scalar-relativistic ωB97M-V run on two-atom system of uncharged N and Na in free space, lowest electronic state found, relative to the separate atoms (remark: not checked against measurements) finished: interaction energy at a separation of 0.07 Å = 10038.6 eV, interaction energy at a separation of 0.1 Å = 5972.0 eV, interaction energy at a separation of 0.125 Å = 4188.9 eV, interaction energy at a separation of 0.15 Å = 3082.2 eV, interaction energy at a separation of 0.2 Å = 1860.3 eV, interaction energy at a separation of 0.25 Å = 1229.3 eV
scalar-relativistic LDA run on two-atom system of uncharged Fe and In in free space, lowest electronic state found, relative to the separate atoms (remark: not checked against measurements) finished: interaction energy at a separation of 2.2 Å = -2.000 eV, interaction energy at a separation of 2.4 Å = -2.462 eV
scalar-relativistic Hartree-Fock run on two-atom system of uncharged B and Y in free space, lowest electronic state found, relative to the separate atoms (remark: not checked against measurements) finished: interaction energy at a separation of 0.125 Å = 9171.0 eV, interaction energy at a separation of 0.15 Å = 6619.8 eV, interaction energy at a separation of 0.2 Å = 3843.4 eV, interaction energy at a separation of 0.25 Å = 2493.0 eV, interaction energy at a separation of 0.3 Å = 1711.2 eV, interaction energy at a separation of 0.35 Å = 1189.8 eV
scalar-relativistic r2SCAN run on two-atom system of uncharged P and S in free space, lowest electronic state found, relative to the separate atoms (remark: not checked against measurements) finished: interaction energy at a separation of 1.5 Å = 0.643 eV, interaction energy at a separation of 1.6 Å = -2.155 eV, interaction energy at a separation of 1.8 Å = -4.400 eV
scalar-relativistic LDA run on two-atom system of uncharged Cd and Os in free space, lowest electronic state found, relative to the separate atoms (remark: not checked against measurements) finished: interaction energy at a separation of 0.9 Å = 434.6 eV, interaction energy at a separation of 1 Å = 269.5 eV
scalar-relativistic ωB97M-V run on two-atom system of uncharged As and Sn in free space, lowest electronic state found, relative to the separate atoms (remark: not checked against measurements) finished: interaction energy at a separation of 2.2 Å = -2.057 eV
scalar-relativistic PBE0 run on two-atom system of uncharged Zn and Cd in free space, lowest electronic state found, relative to the separate atoms (remark: not checked against measurements) finished: interaction energy at a separation of 2.4 Å = 0.576 eV, interaction energy at a separation of 2.6 Å = 0.234 eV, interaction energy at a separation of 2.8 Å = 0.069 eV, interaction energy at a separation of 3 Å = -0.007 eV
scalar-relativistic Hartree-Fock run on two-atom system of uncharged K and Tl in free space, lowest electronic state found, relative to the separate atoms (remark: not checked against measurements) finished: interaction energy at a separation of 0.7 Å = 724.7 eV, interaction energy at a separation of 0.8 Å = 439.8 eV, interaction energy at a separation of 0.9 Å = 278.2 eV
scalar-relativistic PBE0 run on two-atom system of uncharged Zn and Ag in free space, lowest electronic state found, relative to the separate atoms (remark: not checked against measurements) finished: interaction energy at a separation of 2.2 Å = -0.067 eV, interaction energy at a separation of 2.4 Å = -0.412 eV
scalar-relativistic CCSD(T) run on Cl + Cl system (two neutral atoms in free space), lowest electronic state found, relative to the separate atoms (remark: not checked against measurements; less sure, as one determinant describes the pair poorly) finished: interaction energy at a separation of 0.15 Å = 10259.6 eV, interaction energy at a separation of 0.2 Å = 5892.9 eV, interaction energy at a separation of 0.25 Å = 3727.8 eV, interaction energy at a separation of 0.3 Å = 2566.7 eV
scalar-relativistic PBE0 run on two-atom system of uncharged P and Y in free space, lowest electronic state found, relative to the separate atoms (remark: not checked against measurements) finished: interaction energy at a separation of 0.2 Å = 10785.1 eV, interaction energy at a separation of 0.25 Å = 6614.9 eV, interaction energy at a separation of 0.3 Å = 4310.7 eV, interaction energy at a separation of 0.35 Å = 2971.2 eV, interaction energy at a separation of 0.4 Å = 2143.9 eV, interaction energy at a separation of 0.45 Å = 1576.3 eV
scalar-relativistic Hartree-Fock run on two-atom system of uncharged Al and Te in free space, lowest electronic state found, relative to the separate atoms (remark: not checked against measurements) finished: interaction energy at a separation of 1.1 Å = 78.16 eV, interaction energy at a separation of 1.2 Å = 53.47 eV, interaction energy at a separation of 1.3 Å = 36.95 eV, interaction energy at a separation of 1.4 Å = 25.37 eV, interaction energy at a separation of 1.5 Å = 17.00 eV, interaction energy at a separation of 1.6 Å = 10.90 eV